Simulation summary

| crystal | symmetry | system | functional | E$_{surf}$ [J/m²] |
|---|---|---|---|---|
| monoclinic La$_{4}$CoNi | P2$_{1}$/m | (021) facet, nonmagnetic calculation | r²SCAN | 0.76 |
| Ti6InBi | Pm-3 | (312) surface | r²SCAN | 1.68 |